{"formula": "InAl2P2Sb", "sg": "Cm, no. 8", "case": "+1.2% [100] uniaxial strain", "xc": "GGA-PBEsol", "remark": "without LO-TO splitting", "maximum zone-center phonon frequency (no LO-TO splitting) [cm-1]": 425}
{"formula": "Bi4SOSe2Cl4", "sg": "Cm, no. 8", "case": "+3% [001] uniaxial strain", "xc": "r2SCAN+D3(BJ)", "longest Bi bond length in the first coordination shell [angstrom]": 3.181, "mean transverse strain ε_trans [%]": -0.761}
{"formula": "Sr3CaN2F2", "sg": "R-3m", "xc": "HSE", "calculated band gap [eV]": 2.4}
{"formula": "HfZrSnN", "sg": "P-6m2, no. 187", "xc": "HSE", "density of states N(E) averaged over approximately E_F ± 0.2 eV [states/eV per atom]": 0.336}